First-principles data

Compound	Symmetry	Case	Theory	Result
orthorhombic Ba₂Pt₂Ag	#71	-	r2SCAN	nearest neighbours (Pt–Ag) 2.82 Å; nearest neighbours (Ba–Pt) 3.24 Å
monoclinic Rb₂Tb₂NpS₆	#12	-	r2SCAN+rVV10	electron effective mass 5.60 m_e
orthorhombic Sr₂Ir₂CuSi₃	#38	-	r2SCAN	mean interband ε2 from 800 to 2500 nm 23
orthorhombic Ti₄Nb₃Pd	#47	-	r2SCAN	largest spin moment within a sphere 0.73 μB
monoclinic Co₂Sn₅	#15	119Sn nuclear gamma resonance (NGR) spectrum	r2SCAN	mean isomer shift against CaSnO3 or SnO2 2.13 mm/s
tetragonal PtCu₃	#139	-	r2SCAN	mean Bader charge (Pt) -0.70 e; mean Bader charge (Cu) 0.23 e
CaHg(CO3)2	R-3	-	r2SCAN	hole mass (in the ab plane) 1.8 m_e; hole mass (along c) 4.5 m_e
NaAuF5	P-1	-	r2SCAN	distance to the next valence band 0.01 eV